Simulation summary

crystal  space group  case  functional  remark  result
RuSi2  Fm-3m  on the lattice of NiSi2  DFT (PBEsol)  -  wavenumber of the lowest-lying optical phonon at the Brillouin zone centre (negative if imaginary) 360.8 cm⁻¹
Ta2Nb5N7 (tantalum niobium nitride)  C2/m, #12  -  MACE-MPA-0 (machine-learned potential)  -  wavenumber of the lowest-lying optical phonon at the Brillouin zone centre (negative if imaginary) -79.57 cm⁻¹
Al12As3BiP6Sb2  P1, #1  -  PET-OMat-S+D3(BJ) (machine-learned potential)  -  wavenumber of the lowest-lying optical phonon at the Brillouin zone centre (negative if imaginary) 36.77 cm⁻¹
GaIn3SSe3  P3m1, #156  (0001) biaxial strain, ε∥ = +3%, ε⊥ = 0  PET-MAD-S 1.6+D3(BJ) (machine-learned potential)  -  wavenumber of the lowest-lying optical phonon at the Brillouin zone centre (negative if imaginary) 17.48 cm⁻¹
Sr2AlTaO6 (strontium aluminum tantalate)  I4/m, #87  -  DFT (PBEsol)  -  wavenumber of the lowest-lying optical phonon at the Brillouin zone centre (negative if imaginary) -40.67 cm⁻¹; mean clamped-ion dielectric constant 4.404; static refractive index n(0) averaged over directions 2.099; Δn (ne − no) 0.000
NiAs-type manganese(II) selenide  -  (0001) biaxial strain, ε = +1%  DFT (PBE)  -  wavenumber of the lowest-lying optical phonon at the Brillouin zone centre (negative if imaginary) 77.63 cm⁻¹
intermetallic MnCuAg2  P4/mmm, #123  -  MACE-MPA-0 (machine-learned potential)  not the ground state  wavenumber of the lowest-lying optical phonon at the Brillouin zone centre (negative if imaginary) 92.34 cm⁻¹
VSi2 (vanadium disilicide)  Fddd, #70  -  DFT (PBE)  -  wavenumber of the lowest-lying optical phonon at the Brillouin zone centre (negative if imaginary) 197.0 cm⁻¹